transition state for gas-phase ligand exchange between NbF5 and BBr3 to give NbBrF4 and BBr2F, singlet path; ωB97X-D3(BJ); length of the developing boron–fluorine bond: 2.02 Å; B–F Mayer bond order (forming bond): 0.25